AgBaFSe in P4/nmm was studied in rev-vdW-DF2, where its mean atomic volume equals 22.1 Å³ per atom. Cl3InZn in P1 was studied in rev-vdW-DF2, where its mean atomic volume equals 27.4 Å³ per atom.